DFT results

- shorted PbTiO₃-based FeCAP (P4mm phase, (001) orientation) with Pt(001) electrodes, 17 cation planes thick, ending in PbO, fcc Pt strained to fit the film, abrupt single-domain model, with La in place of all the outermost cations at its top interface: RPBE on r2SCAN+rVV10 geometries (remark: not checked against measurements) up-polarity energy with respect to down polarity 1.58 J/m²
- shorted metal-ferroelectric-metal structure of Pca2_1 Hf₀.₅Zr₀.₅O₂(001) with Ti-terminated TiN(111) as top and bottom electrodes, 8 cation planes thick, ordered alloy, rock-salt TiN strained to fit the film, abrupt single-domain model, polarization counted from cubic fluorite, with 1/6 O removed for each outermost cation at its top interface: PBEsol on r2SCAN+rVV10 geometries (remark: not checked against measurements) up-polarity energy with respect to down polarity 0.13 J/m²
- Al(111)/w-Al₀.₆₇Sc₀.₃₃N(0001)/Al(111) capacitor in short circuit, 8 cation planes thick, ordered alloy with zigzag chains of the rarer cation, fcc Al strained to fit the film, abrupt single-domain model, with 1 N removed and 1 O added for each outermost cation at its top interface: PBEsol on r2SCAN+rVV10 geometries (remark: not checked against measurements; an electrode reconstructed) up-polarity energy with respect to down polarity 0.24 J/m²
- tetragonal PbTiO₃(001) film (space group P4mm) between two short-circuited SrO-terminated SrRuO₃(001) electrodes, 17 cation planes thick, ending in TiO2, cubic perovskite SrRuO3 strained to fit the film, abrupt single-domain model, with Zr in place of all the outermost cations at its top interface: spin-polarized r2SCAN+rVV10 on geometries relaxed without spin (remark: not checked against measurements) up-polarity energy with respect to down polarity 0.47 J/m²
- Pt(111)/w-Al₀.₆₇Sc₀.₃₃N(0001)/Pt(111) capacitor in short circuit, 8 cation planes thick, ordered alloy with zigzag chains of the rarer cation, fcc Pt strained to fit the film, abrupt single-domain model, with Al in place of all the outermost cations at its top interface: spin-polarized r2SCAN+rVV10 on geometries relaxed without spin (remark: not checked against measurements) up-polarity energy with respect to down polarity 0.15 J/m²